Computed values

BEEF-vdW against the same mixture relaxed again gives Zr5Sb3O (space group P63/mcm) (compare: mixture) an E(compound) − E(competing-phase mixture) in BEEF-vdW of 70 meV per atom. BEEF-vdW against the same mixture gives NdMo6Te8 (space group R-3) (compare: mixture) an E(compound) − E(competing-phase mixture) in BEEF-vdW of 59 meV per atom. BEEF-vdW against the same mixture relaxed again predicts that ScZr3N4 (space group Pm-3m) (compare: mixture) has an E(compound) − E(competing-phase mixture) in BEEF-vdW of -1 meV per atom. BEEF-vdW against the same mixture relaxed again predicts that ZrNiSb (space group Pnma) (compare: mixture) has an E(compound) − E(competing-phase mixture) in BEEF-vdW of 14 meV per atom. BEEF-vdW against the same mixture relaxed again predicts that MoZn7 (space group Fm-3m) (compare: mixture) has an E(compound) − E(competing-phase mixture) in BEEF-vdW of 7 meV per atom. BEEF-vdW against the same mixture relaxed again gives ZrVN (space group P4/nmm) (compare: mixture) an E(compound) − E(competing-phase mixture) in BEEF-vdW of -35 meV per atom. BEEF-vdW against the same mixture relaxed again predicts that C49 HfSi2 (space group Cmcm) (compare: mixture) has an E(compound) − E(competing-phase mixture) in BEEF-vdW of -2 meV per atom. BEEF-vdW against the same mixture relaxed again predicts that HfB2O5 (space group P21/c) (compare: mixture) has an E(compound) − E(competing-phase mixture) in BEEF-vdW of 20 meV per atom.